Calculated properties

r²SCAN with HSE06 band edges gives Zn8Se7S (F-43m, no. 216) a p-type limit of EF − EV of -0.45 eV and an EC − EF at the n-type dopability limit of -0.12 eV.
r²SCAN with HSE06 band edges gives alpha-LaB3O6 (remark: only lower bounds) a p-type limit of EF − EV of 1.30 eV and an EC − EF at the n-type dopability limit of 2.34 eV.
r²SCAN+rVV10 with HSE06 band edges gives MoTe2 (P-6m2, no. 187) (remark: only lower bounds) a p-type limit of EF − EV of -1.40 eV and an EC − EF at the n-type dopability limit of -0.39 eV.
r²SCAN with HSE06 band edges gives Tb2Ti2O5S2 (I4/mmm, no. 139) a p-type limit of EF − EV of 0.37 eV and an EC − EF at the n-type dopability limit of -0.81 eV.